{"compound": "Cu₂AlBS₄", "space_group": "Aem2, #39", "method": "revTPSS", "remark": "doubtful: it includes the strain energy of another functional's geometry", "E_form [eV atom⁻¹]": -0.46}
{"compound": "LaCuAuGe2", "space_group": "I-4m2", "method": "vdW-DF-cx", "electronic density of states near the Fermi level (within about 0.2 eV) [states/eV per atom]": 0.265}
{"compound": "BaNbP₂", "space_group": "R3̄m, #166", "method": "hybrid DFT (HSE06)", "remark": "without LO-TO splitting", "highest phonon wavenumber at q = 0 (without LO–TO splitting) [cm-1]": 356}
{"compound": "r-boron nitride", "space_group": "R3m, #160", "method": "rVV10", "directionally averaged hole effective mass (harmonic mean) [m0]": 0.940}